DFT results

The (11-20) face of rhombohedral CoLaO3 (t_film = 8.1 Å) was studied in DFT (PBEsol) (remark: doubtful), where its DOS within ~0.2 eV of E_F equals 0.691 states/eV per atom. Within DFT (LDA), a sheet of Hf3Se8Sn in P-3m1, No. 164 (1L nanosheet) is found to have a DOS within ~0.2 eV of E_F of 0.149 states/eV per atom. Within vdW-DF-C09, the (101) face of BaMn2P2 in I4/mmm, No. 139 (t_film = 7.2 Å) is found to have a DOS within ~0.2 eV of E_F of 0.788 states/eV per atom, a spin polarisation of the electronic states near the Fermi level of -54.90 % and a maximum site-projected spin moment of 2.827 μ_B. The (010) surface of CrWB2 in Amm2 (6.1 Å film) was studied in rVV10 (remark: doubtful), where its DOS within ~0.2 eV of E_F equals 0.713 states/eV per atom.